{"formula": "La/Sc co-doped SrTiO₃ perovskite (2 La replacing Sr and 2 Sc replacing Ti per 8 f.u.)", "case": "disorder modeled by one quasirandom supercell at zero stress", "xc": "DFT-PBEsol", "remark": "not checked against measurements", "total energy relative to the perovskite end members (0.75 SrTiO₃ + 0.25 LaScO₃) [meV per formula unit]": 52.1}